We ran r²SCAN+rVV10 on monoclinic Ba4TeSeS2 (P2/m) (at a temperature of 300 K) and found that its ω at 50% κph accumulation is 37 cm⁻¹ and its ω at 90% κph accumulation is 83 cm⁻¹.